Within rev-vdW-DF2 on r2SCAN+rVV10 geometries, the reaction Al-N + HBr → Al-Br + H-N of one molecule with one Al-N bond in vitreous AlN (for cleavage of one 1.84 Å bond chosen for its low transition- and final-state energies, with attack on Al bound to 4 N and the leaving N bridging 3 Al at 104° and 120° to the cleaved bond) (remark: the same calculation in r2SCAN+rVV10 missed its lab check on reaction energies; a learned potential made the glass; other bonds change too; the search is unsure in glasses with a metal; the molecule falls apart with no barrier; the attacked bond doesn't fully break) is found to have a reaction energy relative to the gas-phase molecule and the pristine glass (negative = exothermic) of -0.66 eV.

Within r2SCAN+rVV10//rev-vdW-DF2, the dissociation step *CHNH2 → *NH2 + *CH on the (10-15) facet of Ru (remark: not checked against measurements) is found to have an energy change of the surface reaction, each species adsorbed on its own of -1.33 eV.